1. CuAu-I ordered In<sub>0.5</sub>Ga<sub>0.5</sub>As (space group P-4m2), As-on-Ga antisite, total magnetic moment 1 μB for q = +1 and 0 μB for q = 0: DD-r2SCAN + one-dimensional multiphonon theory with HSE06 coupling (remark: other routes probably dominate; such values missed their lab check badly, and real capture can be far faster) hole capture cross-section σ<sub>p</sub> at 300 K via direct multiphonon emission, defect charge q = 0 before capture 1.8e-21 cm²
2. amorphous mixed oxide of indium, gallium and zinc in the atomic proportions 2:3:1, O atom (bonded to 1 In, 2 Ga and 1 Zn; 3.01 Å from the defect) at an O vacancy (charge 0; the missing O was bonded to 2 In and 1 Ga; nearest metals Ga at 1.5 Å, In at 1.7 Å, In at 2.5 Å, Ga at 2.8 Å and Zn at 3.1 Å): LAK on r2SCAN geometries (remark: such values missed their lab check; a learned potential made the glass) nuclear quadrupole coupling constant C_Q of ¹⁷O -2.41 MHz